Simulation summary

| compound | space group | case | method | remark | result |
|---|---|---|---|---|---|
| ZrTi2Ga4 | I4/mmm | crystal structure from r2SCAN | r2SCAN + Boltzmann transport with a constant relaxation time | this method missed its lab check on Hall coefficients for a constant mean free path; so anisotropic that a polycrystal's value can lie far from the mean | ordinary low-field Hall coefficient RH for B ∥ a at 295 K (negative for electrons) 3.13 ×10⁻¹⁰ m³/C; ordinary weak-field Hall coefficient at 295 K with the field along the c axis (negative for electron-like carriers) 4.16 ×10⁻¹⁰ m³/C; directionally averaged low-field Hall coefficient R0 at T = 295 K 3.47 ×10⁻¹⁰ m³/C |
| Mg on In's site with added H near the interface of amorphous Al2O3 on bixbyite In2O3(001) | - | 3.8 Å into the bixbyite In2O3 from interface 1 | hybrid DFT (HSE06) | one site in one model; not checked against measurements | binding energy (positive if bound) relative to interstitial H 7.3 Å into the bixbyite In2O3 (Fermi level at mid-gap of bixbyite In2O3) 0.61 eV; binding energy (positive if bound) relative to interstitial H 7.3 Å into the bixbyite In2O3 (Fermi level at the CBM of bixbyite In2O3) 0.61 eV |
| amorphous In-Ga-Zn-O (In:Ga:Zn = 10:1:1) | - | Zn atom (bonded to 4 O; 2.74 Å from the defect) at an O vacancy (charge +2; the missing O was bonded to 3 In and 1 Zn; nearest metals In at 2.5 Å, In at 2.5 Å, In at 2.6 Å, Zn at 2.7 Å and In at 3.3 Å) | HSE06 on r2SCAN geometries | such values missed their lab check; a learned potential made the glass | C_Q (e²qQ/h) of ⁶⁷Zn 30.1 MHz |
| amorphous In-Ga-Zn-O (In:Ga:Zn = 1:3:6) | - | Ga atom (bonded to 4 O; 3.27 Å from the defect) at an O vacancy holding one H (charge +1; as H on metal; the missing O was bonded to 1 Ga and 2 Zn; nearest metals Ga at 1.8 Å, Zn at 1.9 Å, Zn at 2.3 Å, Zn at 2.6 Å and Ga at 3.3 Å) | LAK on r2SCAN geometries | such values missed their lab check; a learned potential made the glass | quadrupole interaction constant C_Q of the ⁷¹Ga nucleus 25.4 MHz |